Simulation summary

With PBEsol on HSE06 geometries, we obtain for an O vacancy (charge +1; spin moment 1 μB; 0.8 Å into the monoclinic HfO2 from the interface; nearest its centre are Hf at 1.9 Å, Hf at 2.2 Å and O at 2.4 Å) in a stack of layer of (001)-oriented m-HfO2 with an amorphous SiO2 underlayer (remark: atoms' shifts narrowly missed their lab check; one small model of the interface) an initial-state Hf 4f BE with the defect minus that without it, for one atom 1.9 Å from the defect center of 0.98 eV, an initial-state Hf 4f BE with the defect minus that without it, for one atom 2.2 Å from the defect center of 0.64 eV, an initial-state O 1s BE with the defect minus that without it, for one atom 2.4 Å from the defect center of 0.47 eV, an initial-state O 1s BE with the defect minus that without it, for one atom 2.7 Å from the defect center of 0.52 eV, a defect-induced initial-state O 1s binding-energy shift averaged over 3 atoms 2.9 Å from the defect center (lower-valued of 2 site types at that distance) of 0.34 eV and an initial-state ΔBE(O 1s) due to the defect (single atom, higher ΔBE of 2 site types 2.9 Å from defect center) of 0.48 eV.